Simulation summary

With PBEsol+DMFT, we obtain for Cl3 Cu1 (space group #12) (uniaxially strained by -3.6% along [001], zero transverse strain) a largest lasting magnetic moment of any d shell in the paramagnetic regime of 0.066 μ_B, a highest instantaneous on-site magnetic moment of the d electrons of 0.499 μ_B and a quasiparticle mass enhancement of 1.024.
With GW (G₀W₀@HSE06), we obtain for Mg2GeSiSb4 (space group I-4) a calculated E<sub>g</sub> of 1.33 eV.
Calculations on As2 K1 Mg4 P1 (space group #123) with optPBE-vdW yield a formation enthalpy of -0.71 eV/atom.
With DFT-r2SCAN, we obtain for B1 Cu2 Ga1 S4 (space group #82) (remark: without LO-TO splitting) a highest Γ-point phonon frequency of 599 cm^-1.
With DFT (LDA), we obtain for In4P3Sb (space group Amm2) (+1.5% biaxial strain in the (100) plane) a strain energy per atom of 4.564 meV/atom and a direction-averaged in-plane stress σ<sub>ip</sub> (positive for tension) of 1.780 GPa.
Calculations on Br1 H1 I1 K1 (space group #1) with AFQMC yield a cohesive energy of the solid of 2.441 eV/atom.
Calculations on Ag3 Cu1 Se6 Si2 (space group #1) (pressure: 0.5 GPa) with DFT-PBEsol yield a minimum optical phonon frequency ω<sub>min</sub> at the Γ point (imaginary modes negative) of 27.30 cm^-1.
Calculations on B1 Ga4 P5 (space group #160) with PET-OMAD-S (machine-learned potential) yield a volume of 18.3 Å³/atom.
With DFT-HSE06, we obtain for rocksalt chromium monocarbide a magnetization M of 1.00 μB/atom.
With r2SCAN+D4, we obtain for Ca2ZnO3 (space group P-3m1) a calculated E<sub>g</sub> of 3.81 eV.
With DFT-r2SCAN, we obtain for AlBNP (space group Pmc21) (+3% biaxial strain in the (100) plane) (remark: without LO-TO splitting) a highest Γ-point phonon frequency of 837 cm^-1.
With DFT-HSE06, we obtain for ordered Mg<sub>0.5</sub>Cd<sub>0.5</sub>S (space group #160) (under biaxial strain of -1.5% in the (0001) plane) a calculated smallest valence-to-conduction band gap at the same k-point of 2.961 eV.